Calculated properties

When Ag4Cu5O10 (P-1) is calculated with r²SCAN, the E_form is -0.47 eV/atom.

When copper selenophosphate(110) surface (Pmn21) is calculated with r²SCAN, the valence band maximum below the vacuum level is 4.82 eV.

When GeTa2Te6 (P-1) is calculated with r²SCAN+rVV10, the crystal density is 7.62 g cm⁻³, the formation energy with respect to competing phases is 38 meV per atom, the energy of cohesion is 4.27 eV/atom and the electronic DOS g(EF) is 0.07 per eV per atom.

When CuMnOSe (P21/m) is calculated with HSE06+D3, the E_form is -1.04 eV/atom.

When PtHg3 (P4/nmm) is calculated with r²SCAN, the crystal density is 13.72 g cm⁻³, the formation energy with respect to competing phases is 61 meV per atom, the energy of cohesion is 1.85 eV/atom and the electronic DOS g(EF) is 0.28 per eV per atom.

We ran r²SCAN on Li4Hf2TiS6 (P21/m) and found that its E_form is -1.53 eV/atom.

When Zr5Os3C(111) surface (P4/mmm) is calculated with r²SCAN, the surface energy per unit area is 2.23 J/m^2.

We ran r²SCAN on TaW2Mn4B4 (I4/mmm) and found that its mean atomic volume is 10.5 A^3/atom.

When Mn2FeAlO6 (R3) is calculated with r²SCAN+U, the bulk modulus B is 205 GPa.

When Co2GeO5 (Pnnm) is calculated with r²SCAN+U, the E_form is -1.34 eV/atom.

When CoSbF6 (P-3) is calculated with r²SCAN+U+rVV10, the mean atomic volume is 13.6 A^3/atom.

When Li2RuTaO6 (Pc) is calculated with HSE06, the calculated direct band gap is 2.13 eV.

When Mg3Be4CO2N2 (R-3m) is calculated with r²SCAN, the modulus of elasticity in shear is 169 GPa and the tensile modulus is 388 GPa.

When ScGeNbO6 (P-31m) is calculated with r²SCAN, the crystal density is 5.25 g cm⁻³, the formation energy with respect to competing phases is 117 meV per atom and the energy of cohesion is 6.22 eV/atom.

When SrMn3O4 (Cm) is calculated with r²SCAN+U, the total magnetic moment per atom is 0.00 μB per atom.

We ran r²SCAN on SrNdCrRuO6 (P21) and found that its formation energy with respect to competing phases is 26 meV per atom.